Calculated properties

Task: estimate the DFT (PBEsol) result for a neutral Si-site vacancy in GdCo2Si2 [I4/mmm, #139] (40-atom cell, from the pure elements).
Answer: formation enthalpy 3.93 eV

Q: What does OFR2 give for a neutral Hg-site vacancy (site 1 of 2) in ordered Mg0.2Cd0.4Hg0.4Te [Cm, #8] (30-atom cell, from the pure elements) (remark: doubtful: it includes the strain energy of another functional's geometry)?
A: The formation enthalpy is 2.08 eV.

Q: What does HSE06 hybrid DFT give for a neutral Mg-site vacancy (13-fold site) in Mg6YAg4 [P-6m2, #187] (33-atom cell, from the pure elements) (remark: doubtful: it includes the strain energy of another functional's geometry)?
A: The formation enthalpy is 1.12 eV.

Task: estimate the r2SCAN meta-GGA result for a neutral Bi-site vacancy in Bi2InSe4Cl [C2/m, #12] (24-atom cell, from the pure elements).
Answer: formation enthalpy 3.67 eV

Q: What does r2SCAN+SOC give for a neutral Pt-site vacancy in Ti6PtSn [Pm-3, #200] (32-atom cell, from the pure elements)?
A: The formation enthalpy is 5.74 eV.

Task: estimate the HSE06+D3(BJ) result for a neutral Nb-site vacancy (site 1 of 2) in SnZrNb2S8 [P3m1, #156] (48-atom cell, from the pure elements) (remark: doubtful: it includes the strain energy of another functional's geometry).
Answer: formation enthalpy 4.72 eV

Task: estimate the MACE-MPA-0 (machine-learned potential) result for a neutral Nb-site vacancy in HfNbTe4 [P-3m1, #164] (24-atom cell, from the pure elements) (remark: doubtful: it includes the strain energy of another functional's geometry).
Answer: formation enthalpy 2.24 eV

Q: What does r2SCAN+rVV10 give for a neutral Te-site vacancy (site 2 of 4) in ordered Sn0.4Ge0.6Se0.2Te0.8 [Cm, #8] (30-atom cell, from the pure elements)?
A: The formation enthalpy is 2.47 eV.

Q: What does HSE06 hybrid DFT give for neutral Ru on the Ta site in Ta2W2Ru [I4/mmm, #139] (25-atom cell, from the pure elements) (remark: doubtful: it includes the strain energy of another functional's geometry)?
A: The formation enthalpy is 1.51 eV.

Q: What does DFT (PBEsol) give for a neutral Si vacancy (site 11 of 14) in SnGeSi14 [P1] (48-atom cell, from the pure elements) (remark: doubtful)?
A: The formation enthalpy is 3.19 eV.

Task: estimate the PET-OMat-S (machine-learned potential) result for a neutral Ga-site vacancy (site 4 of 4) in Ga7As6Sb [I-4m2, #119] (28-atom cell, from the pure elements).
Answer: formation enthalpy 3.01 eV

Task: estimate the r2SCAN+D3(BJ) result for a neutral Al-site vacancy (next to 6 Al and 6 Cu) in Ag2Cu3Al2 [R3m, #160] (28-atom cell, from the pure elements).
Answer: formation enthalpy 1.48 eV

Task: estimate the r2SCAN meta-GGA result for neutral N at an interstitial site in Ca5Y3S8 [R-3m, #166] (32-atom cell, from the pure elements) (remark: doubtful).
Answer: formation enthalpy 0.56 eV

Q: What does HSE06+D3(BJ) give for a neutral Te interstitial in TiMo3S6Te2 [P1, #1] (24-atom cell, from the pure elements) (remark: doubtful: it includes the strain energy of another functional's geometry)?
A: The formation enthalpy is 2.09 eV.

Q: What does MACE-MPA-0 (machine-learned potential) give for a neutral Ba-site vacancy (4-fold site) in Ba5Mg4In4 [P-1, #2] (26-atom cell, from the pure elements)?
A: The formation enthalpy is 0.61 eV.

Q: What does optPBE-vdW give for a neutral Zn vacancy (site 5 of 5) in Hg3Zn5S7Se [P3m1] (48-atom cell, from the pure elements) (remark: doubtful: it includes the strain energy of another functional's geometry)?
A: The formation enthalpy is 3.42 eV.

Q: What does r2SCAN meta-GGA give for neutral O at an interstitial site in Ni3Fe [Cm, #8] (32-atom cell, Ni-rich)?
A: The formation enthalpy is 0.04 eV.

Task: estimate the MACE-MPA-0 (machine-learned potential) result for a neutral Al-site vacancy in Ga2AlN2P [P6_3mc, #186] (36-atom cell, from the pure elements).
Answer: formation enthalpy 4.64 eV

Q: What does r2SCAN meta-GGA give for a neutral In-site vacancy (4-fold site) in ScPd2In7 [I4/mmm, #139] (30-atom cell, from the pure elements)?
A: The formation enthalpy is 1.19 eV.

Task: estimate the HSE06 hybrid DFT result for a neutral Sn-site vacancy in Pd13Sn2 [P-1, #2] (30-atom cell, Pd-rich) (remark: doubtful: it includes the strain energy of another functional's geometry).
Answer: formation enthalpy 1.41 eV

Task: estimate the DFT (PBEsol) result for neutral O at an interstitial site in La3Zn2Sn2 [Immm, #71] (35-atom cell, from the pure elements).
Answer: formation enthalpy -4.85 eV

Q: What does r2SCAN meta-GGA give for a neutral Cd-site vacancy (site 1 of 2) in Mg3Cd2ZnSe6 [P3m1, #156] (48-atom cell, from the pure elements) (remark: doubtful)?
A: The formation enthalpy is 3.81 eV.

Task: estimate the optB88-vdW result for neutral Sb on the In site (site 1 of 3) in In5GaP4Sb2 [C222, #21] (24-atom cell, from the pure elements) (remark: doubtful: it includes the strain energy of another functional's geometry).
Answer: formation enthalpy 1.69 eV

Task: estimate the r2SCAN meta-GGA result for a neutral Sn-on-Si antisite (next to 2 C and 2 Ge) in SnSi7C2Ge6 [Imm2] (32-atom cell, from the pure elements).
Answer: formation enthalpy -0.67 eV